First-principles data

EuZrC4 (space group C2/m); DFT (r2SCAN); N(E_F) 0.319 states/eV per atom; spin polarization near the Fermi level 35.57 %; largest on-site spin moment 6.450 μ_B